hexagonal GeO<sub>2</sub>, molybdenum at the germanium position, Δμ<sub>i</sub> = 0 for all elements, relative to the elemental phases by r2SCAN with HSE06 band edges (remark: not checked against measurements) -> formation energy with Fermi level in mid gap -0.41 eV, most stable charge with Fermi level in mid gap 2 e
zincblende BP, magnesium at the boron position, Δμ<sub>i</sub> = 0 for all elements, relative to the elemental phases by r2SCAN with HSE06 band edges (remark: not converged with the cell's size; not checked against measurements) -> formation energy with Fermi level in mid gap 4.29 eV, most stable charge with Fermi level in mid gap -1 e
beta-SiC, ruthenium at the carbon position, Δμ<sub>i</sub> = 0 for all elements, relative to the elemental phases by r2SCAN with HSE06 band edges (remark: not converged with the cell's size; not checked against measurements) -> formation energy with Fermi level in mid gap 5.07 eV, most stable charge with Fermi level in mid gap 0.00 e
h-BN [P63/mmc], Ba on B's site, with the pure elements as reservoirs by r2SCAN+rVV10 with HSE06 band edges (remark: not converged with the cell's size; not checked against measurements) -> formation energy with Fermi level in mid gap 6.44 eV, most stable charge with Fermi level in mid gap -1 e
Al<sub>7</sub>InN<sub>8</sub> [Cm, No. 8], germanium at the aluminum position, ordered alloy, Wyckoff 4b, NN: 4 N, d<sub>avg</sub> = 1.89 Å, Δμ<sub>i</sub> = 0 vs. pure elements by r2SCAN with HSE06 band edges (remark: not checked against measurements) -> formation energy with Fermi level in mid gap 2.59 eV, most stable charge with Fermi level in mid gap 1 e
cubic Y<sub>2</sub>O<sub>3</sub>, molybdenum at an interstitial site, Δμ<sub>i</sub> = 0 for all elements, relative to the elemental phases by rev-vdW-DF2 with HSE06 band edges (remark: a lower state may be missing; not checked against measurements) -> formation energy with Fermi level in mid gap 3.81 eV, most stable charge with Fermi level in mid gap 2 e
zinc-blende AlAs [F-43m], Sn on Al's site, with the pure elements as reservoirs by HSE06 hybrid DFT (remark: not checked against measurements) -> formation energy with Fermi level in mid gap 1.25 eV, most stable charge with Fermi level in mid gap 1 e, formation energy with Fermi level at valence band top (charge +1) 0.21 eV
cubic GaAs, bismuth at the arsenic position, Δμ<sub>i</sub> = 0 for all elements, relative to the elemental phases by r2SCAN with HSE06 band edges (remark: not checked against measurements) -> formation energy with Fermi level in mid gap 1.35 eV, most stable charge with Fermi level in mid gap 0.00 e
monoclinic ZrO<sub>2</sub>, phosphorus at the zirconium position, Δμ<sub>i</sub> = 0 for all elements, relative to the elemental phases by rev-vdW-DF2 with HSE06 band edges (remark: not checked against measurements) -> formation energy with Fermi level in mid gap 6.40 eV, most stable charge with Fermi level in mid gap 1 e
tetragonal PbTiO3 [P4mm], Cu on Ti's site, with the pure elements as reservoirs by rev-vdW-DF2 with HSE06 band edges (remark: not checked against measurements) -> formation energy with Fermi level in mid gap 7.60 eV, most stable charge with Fermi level in mid gap -2 e
Al<sub>3</sub>YN<sub>4</sub> [Cm, No. 8], molybdenum at the aluminum position, atomically ordered alloy, substitution at the 2a Wyckoff site, 4 neighbouring N atoms, average site–N distance 1.95 Å, atoms exchanged with the pure elements by HSE06 hybrid DFT (remark: a hybrid suits this metal reservoir poorly; not checked against measurements) -> formation energy with Fermi level in mid gap 2.62 eV, most stable charge with Fermi level in mid gap 2 e, formation energy with Fermi level at valence band top (charge +3) -2.34 eV, formation energy with Fermi level at valence band top (charge +2) -1.12 eV, formation energy with Fermi level at valence band top (charge +1) 0.95 eV, formation energy with Fermi level at valence band top (charge 0) 3.88 eV
2H-WS2 [P63/mmc], Cr on W's site, with the pure elements as reservoirs by r2SCAN+rVV10 with HSE06 band edges (remark: not checked against measurements) -> formation energy with Fermi level in mid gap 0.90 eV, most stable charge with Fermi level in mid gap 0.00 e
GeSi3 [P-4m2], In on Ge's site, an ordered alloy, with the pure elements as reservoirs by HSE06 hybrid DFT (remark: not checked against measurements) -> formation energy with Fermi level in mid gap 1.35 eV, most stable charge with Fermi level in mid gap -1 e, formation energy with Fermi level at valence band top (charge 0) 1.67 eV, formation energy with Fermi level at valence band top (charge -1) 1.81 eV
yttrium aluminum garnet (Al<sub>5</sub>Y<sub>3</sub>O<sub>12</sub>), tantalum at the yttrium position, Δμ<sub>i</sub> = 0 for all elements, relative to the elemental phases by r2SCAN with HSE06 band edges (remark: not checked against measurements) -> formation energy with Fermi level in mid gap 3.23 eV, most stable charge with Fermi level in mid gap 2 e
zinc-blende CdS [F-43m], O on S's site, with the pure elements as reservoirs by HSE06 hybrid DFT (remark: not checked against measurements) -> formation energy with Fermi level in mid gap -0.05 eV, most stable charge with Fermi level in mid gap 0.00 e, formation energy with Fermi level at valence band top (charge 0) -0.05 eV
polar orthorhombic HfO<sub>2</sub> [Pca2<sub>1</sub>, No. 29], titanium at an interstitial site, Δμ<sub>i</sub> = 0 for all elements, relative to the elemental phases by r2SCAN with HSE06 band edges (remark: a lower state may be missing; not checked against measurements) -> formation energy with Fermi level in mid gap 1.80 eV, most stable charge with Fermi level in mid gap 3 e
molybdenite (MoS<sub>2</sub>) [P6<sub>3</sub>/mmc, No. 194], argon at an interstitial site, Δμ<sub>i</sub> = 0 for all elements, relative to the elemental phases by r2SCAN+rVV10 with HSE06 band edges (remark: a lower state may be missing; not converged with the cell's size; not checked against measurements) -> formation energy with Fermi level in mid gap 3.85 eV, most stable charge with Fermi level in mid gap 0.00 e
2H-MoSe<sub>2</sub> [P6<sub>3</sub>/mmc, No. 194], nitrogen at the selenium position, Δμ<sub>i</sub> = 0 for all elements, relative to the elemental phases by rev-vdW-DF2 with HSE06 band edges (remark: not checked against measurements) -> formation energy with Fermi level in mid gap 1.24 eV, most stable charge with Fermi level in mid gap -1 e
HfZrO4 [P-1], Bi on Hf's site, an ordered alloy, with the pure elements as reservoirs by HSE06 hybrid DFT (remark: a hybrid suits this metal reservoir poorly; not checked against measurements) -> formation energy with Fermi level in mid gap 8.47 eV, most stable charge with Fermi level in mid gap -1 e, formation energy with Fermi level at valence band top (charge +1) 7.17 eV, formation energy with Fermi level at valence band top (charge -1) 11.19 eV
zincblende GeSi [F-43m, No. 216], iridium at the germanium position, Δμ<sub>i</sub> = 0 for all elements, relative to the elemental phases by rev-vdW-DF2 with HSE06 band edges (remark: not checked against measurements) -> formation energy with Fermi level in mid gap 0.32 eV, most stable charge with Fermi level in mid gap 0.00 e
sinoite (Si<sub>2</sub>ON<sub>2</sub>), chromium at an interstitial site, Δμ<sub>i</sub> = 0 for all elements, relative to the elemental phases by HSE06 hybrid DFT (remark: a lower state may be missing; a hybrid suits this metal reservoir poorly; not checked against measurements) -> formation energy with Fermi level in mid gap 2.18 eV, most stable charge with Fermi level in mid gap 1 e, formation energy with Fermi level at valence band top (charge +2) -3.26 eV, formation energy with Fermi level at valence band top (charge +1) -1.12 eV, formation energy with Fermi level at valence band top (charge -1) 9.21 eV, formation energy with Fermi level at valence band top (charge -3) 21.60 eV
α-Sb<sub>2</sub>Te<sub>3</sub>, arsenic at the antimony position, Δμ<sub>i</sub> = 0 for all elements, relative to the elemental phases by rev-vdW-DF2 with HSE06 band edges (remark: an unsure finite-size correction; not checked against measurements) -> formation energy with Fermi level in mid gap 0.33 eV, most stable charge with Fermi level in mid gap 0.00 e
GaInZnO<sub>4</sub> [R3m, No. 160], zirconium at the gallium position, Δμ<sub>i</sub> = 0 for all elements, relative to the elemental phases by r2SCAN with HSE06 band edges (remark: not checked against measurements) -> formation energy with Fermi level in mid gap -4.63 eV, most stable charge with Fermi level in mid gap 1 e
hexagonal La2O3 [P-3m1], Cd on La's site, with the pure elements as reservoirs by HSE06 hybrid DFT (remark: a hybrid suits this metal reservoir poorly; not checked against measurements) -> formation energy with Fermi level in mid gap 6.34 eV, most stable charge with Fermi level in mid gap -1 e, formation energy with Fermi level at valence band top (charge +1) 6.42 eV, formation energy with Fermi level at valence band top (charge -1) 8.98 eV, formation energy with Fermi level at valence band top (charge -3) 17.53 eV